Simulation summary

Compound & System & Functional & Remark & E$_{TS}$ − E(gas-phase reactant) [eV] \\
\hline
dissociation of adsorbed SiF$_{2}$ into adsorbed SiF and F on O-precovered Mo(110) (10.7 O atoms per nm²) & supercell area of 1.12 nm² & RPBE//rev-vdW-DF2 & the layer has a lower arrangement that the search missed; the layer rearranges into a higher form than its reference, and a lower one may exist; any barrier to entering the layer is left out & -0.19 \\